Computed values

## tetragonal IrCu2Zn (I4/mmm)
LAK results
D(E) averaged from about 0.2 eV below to about 0.2 eV above EF: 0.557 states/eV per atom
average Fermi velocity: 4.348 10⁵ m/s

## rhombohedral InSbGeTe4 (R3m), +1% (0001) biaxial strain
r²SCAN+rVV10 results
strain-induced change in total energy: 1.586 meV/atom
mean in-plane stress σ∥ (positive = tensile): 0.810 GPa